Calculated properties

With r²SCAN+U, we obtain for Fe4Bi2O9 (space group Pbam) a stabilisation energy of spiral magnetic order with respect to the lowest-energy collinear order of 0.0 meV per magnetic atom, a spin-spiral twist rate q of 0 ° per nm and an angle away from parallel or antiparallel alignment for the spiral's nearest rotating spins of 0.00 °.

Calculations on the (21-30) surface of Al3BC3 (space group P6_3/mmc) with r2SCAN yield a surface energy γ of 1.9 J/m².